Computed values

Formula; Symmetry; Functional; Remark; Result
BaSrPb2O6; Imm2; TPSS; doubtful; hole mass (harmonic mean over directions) 0.859 m_e
YInO3; Pna21; AM05; -; hole mass (harmonic mean over directions) 1.428 m_e
K2ThIBr5; Cm; rVV10; doubtful; hole mass (harmonic mean over directions) 1.713 m_e
Na2HgTe; Fm-3m; GGA-PBEsol; -; "hole mass (harmonic mean over directions) 0.224 m_e; shear modulus (Hill average) 15.51 GPa; Young's modulus (Hill average) 38.35 GPa; elastic constant C11 48.71 GPa; elastic constant C12 11.98 GPa"
In3GaP3Sb; Cm; MVS; -; hole mass (harmonic mean over directions) 0.235 m_e
K3NaS2; P-4m2; MGGAC; -; hole mass (harmonic mean over directions) 3.698 m_e
AgSnGaF6; P3; rVV10; doubtful; hole mass (harmonic mean over directions) 6.260 m_e
CdAgRhH6; F-43m; optB88-vdW; -; hole mass (harmonic mean over directions) 0.988 m_e